DFT results

crystal, symmetry, case, theory, result
Cd2NF, Fd-3m, on the lattice of Ca2NF, r2SCAN meta-GGA, "avg. NN distance rNN 2.427 Å; ⟨dNN⟩ (Cd site, 6-fold coordination) 2.496 Å"
Pd5AuBi4, "Immm, #71", +2.25% shear deformation between [010] and [001], r2SCAN meta-GGA, avg. NN distance rNN 2.802 Å; d_min(Bi–first shell) 2.790 Å; maximum distance from Bi to its first-shell neighbors 3.025 Å
CaIrO3-type Ga2O3, -, using the Mn2O3 cell parameters, r2SCAN meta-GGA, avg. NN distance rNN 1.982 Å; d_avg (Ga site to first-shell neighbours) 2.120 Å
Cu2Ni3Sn2, "Cm, #8", +4.5% shear deformation between [100] and [010], r2SCAN meta-GGA, avg. NN distance rNN 2.451 Å; d_min(Ni–first shell) 2.403 Å; maximum distance from Ni to its first-shell neighbors 2.693 Å
MgLa2Li3Al4, "P-4m2, #115", using the MgLa2Zn3Al4 cell parameters, r2SCAN meta-GGA, avg. NN distance rNN 2.719 Å; d_avg (Li site to first-shell neighbours) 2.596 Å
Lu6Se5, "C2/m, #12", "+1.6% (001) biaxial strain, out-of-plane dimension fixed", r2SCAN meta-GGA, avg. NN distance rNN 2.814 Å; d_min(Lu–first shell) 2.811 Å; maximum distance from Lu to its first-shell neighbors 2.961 Å
C16H4Cl4N4, P-1, "+1% biaxial strain in the (010) plane, other dimensions held", r²SCAN+D3(BJ), avg. NN distance rNN 1.319 Å; d_min(H–first shell) 1.081 Å; maximum distance from H to its first-shell neighbors 1.083 Å
C4H9N, P21/c, +2.25% shear strain between [100] and [010], HSE06+D3, avg. NN distance rNN 1.082 Å; d_min(N–first shell) 1.025 Å; maximum distance from N to its first-shell neighbors 1.025 Å
NbCoCu4, "F-43m, #216", "+3% (001) biaxial strain, out-of-plane dimension fixed", r2SCAN meta-GGA, avg. NN distance rNN 2.506 Å; d_min(Nb–first shell) 2.781 Å; maximum distance from Nb to its first-shell neighbors 2.938 Å
TiMnSb, "P4/nmm, #129", +2.25% shear deformation between [001] and [100], r2SCAN meta-GGA, avg. NN distance rNN 2.559 Å; d_min(Sb–first shell) 2.627 Å; maximum distance from Sb to its first-shell neighbors 3.110 Å
MoNi3Ag4, "R3m, #160", using the CoNi3Ag4 cell parameters, DFT (PBEsol), "avg. NN distance rNN 2.565 Å; ⟨dNN⟩ (Mo site, 12-fold coordination) 2.772 Å"
Mo4Te5S3, "Cm, #8", +1.5% shear deformation between [001] and [010], r²SCAN+rVV10, avg. NN distance rNN 2.532 Å; d_min(Te–first shell) 2.693 Å; maximum distance from Te to its first-shell neighbors 2.742 Å